DFT results

* FeCo10B3 [Fm-3m]: DFT-r2SCAN volume increase of the H-filled structure relative to the unfilled host 2.1 %, average binding energy of interstitial H -0.18 eV, hydrogen atoms accommodated per host formula unit 1.5, energy of the H-filled structure relative to competing phases 82 meV per atom, volume increase per H atom 1.98 Å^3